Computed values

- CaRh$_{4}$P$_{3}$ (calcium rhodium phosphide) (#123), neutral Rh vacancy, periodic cell with 32 atoms: PBEsol DOS near E$_{F}$ (about ±0.4 eV) 0.390 states/eV per atom
- YPdCd intermetallic (#189): r²SCAN DOS near E$_{F}$ (about ±0.4 eV) 0.665 states/eV per atom
- Ba$_{3}$Sr$_{2}$Pd intermetallic (#71), (100) facet, film thickness 8.7 Å: LDA (remark: doubtful: it includes the strain energy of another functional's geometry) specific surface energy 0.5 J/m2
- Ti$_{2}$MnPd$_{3}$Cd$_{2}$ intermetallic (#69): r²SCAN (remark: doubtful) DOS near E$_{F}$ (about ±0.4 eV) 0.755 states/eV per atom, DOS spin polarization near E$_{F}$ -39.12 %, highest spin moment of any atom 3.680 μB
- U3PdPt2In3 (P-6): PBEsol density 13.71 g/cm³, mean NN distance 2.824 angstrom, length of lattice vector a 7.215 angstrom, cell length c 4.179 angstrom, mean bond length at the Pd site for 9-fold coordination 2.935 angstrom, mean bond length at the Pt site for 9-fold coordination 2.880 angstrom
- Sb4Se3Te3 (Cm): rev-vdW-DF2 atomic volume 30 Å³ per atom
- Ta$_{2}$Fe$_{3}$Ga intermetallic (#194): r²SCAN enthalpy of formation -0.2 eV atom⁻¹
- tetragonal InTe, In-site Hf (10-fold site), on 1 of 16 sublattice sites: AM05 (remark: doubtful: it includes the strain energy of another functional's geometry) substitutional energy 0.6 eV
- CoPt$_{2}$Ni intermetallic (#166), (11$\bar{2}$0) facet, film thickness 6.7 Å: vdW-DF-cx DOS near E$_{F}$ (about ±0.2 eV) 1.431 states/eV per atom, DOS spin polarization near E$_{F}$ -60.28 %, highest spin moment of any atom 2.043 μB
- Au2Ag (I4/mmm): PBEsol (remark: doubtful) DOS near E$_{F}$ (about ±0.4 eV) 0.273 states/eV per atom
- Ta2MoPd (P4/mmm): PBEsol enthalpy of formation -0.2 eV atom⁻¹
- ordered MgGe$_{0.5}$Si$_{0.5}$N$_{2}$ (#31), Si-site Bi, on 1 of 4 sublattice sites: r²SCAN length of lattice vector a 6.317 angstrom, unit-cell edge length b 5.759 angstrom, cell length c 5.151 angstrom, ⟨d⟩ from the doped site to its 4 NNs 2.208 angstrom, per-atom volume change ΔV/V$_{0}$ 5.380 %